## cubic titanium monocarbide, +1.5% strain along [001], no Poisson relaxation
r2SCAN+rVV10 results
density of states within about 0.2 eV of the Fermi level: 0.129 states/eV per atom
Drude plasma energy (mean over directions): 3.816 eV
Drude plasma energy (in the basal plane): 3.812 eV
Drude plasma energy (along c): 3.824 eV
resistivity times mean free path, ρλ (mean over directions): 23.28 10⁻¹⁶ Ω m²
resistivity times mean free path, ρλ (in the basal plane): 23.25 10⁻¹⁶ Ω m²

## tetragonal OsPt4 (space group I4/m)
HSE results
density of states within about 0.2 eV of the Fermi level: 0.553 states/eV per atom
shear modulus (Hill average): 139.9 GPa
Young's modulus (Hill average): 365.6 GPa
elastic constant C11: 473.9 GPa
elastic constant C12: 224.5 GPa
elastic constant C13: 246.2 GPa

## rhombohedral Hf2Mn3Fe (space group R-3m), under uniaxial strain of +1% in the [0001] direction
HSE results
density of states within about 0.2 eV of the Fermi level: 0.321 states/eV per atom
spin polarisation near the Fermi level: 54.35 %
largest spin moment on one atom: 3.834 μB

## orthorhombic Ta3Ir5 (space group Amm2)
LDA results
density of states within about 0.2 eV of the Fermi level: 0.564 states/eV per atom